Simulation summary

DFT (PBEsol) run on single Ni adatom at a square-microfacet (A-type) step on the Al(111) surface (remark: the adatom is metastable, as it's lower once it enters or rearranges the surface) finished: adsorption energy difference between the foot of the step and the terrace (step minus terrace, negative if the step is favored) = -1.212 eV
DFT (PBEsol) run on isolated Au(ads) at step B (triangular microfacet) of Os(0001) finished: adsorption energy difference between the foot of the step and the terrace (step minus terrace, negative if the step is favored) = -0.581 eV